Computed values

Compound & Case & Method & Remark & E$_b$ (positive if bound) vs. interstitial H 3.5 Å into amorphous SiO$_2$, E$_F$ at the conduction band minimum of amorphous La$_2$O$_3$ [eV] \\
\hline
oxygen vacancy with incorporated hydrogen near the interface between amorphous La$_2$O$_3$ and the amorphous SiO$_2$ beneath it & a-SiO$_2$ side of interface 1, d = 1.6 Å & HSE06 & one site in one model; not checked against measurements & 0.38 \\